{"compound": "ordered RuSn0.5Si0.5", "space_group": "P4/mmm", "method": "DFT (r2SCAN)", "reflectivity at 450 nm [%]": 47, "reflectivity at 550 nm [%]": 50, "reflectivity at 633 nm [%]": 48, "reflectivity at 650 nm [%]": 48}